Formula  Symmetry  Case  Functional  Average Poisson strain [%]
Ge5Sn  I-4m2  -0.75% uniaxial strain along [001]  GGA-PBEsol  0.226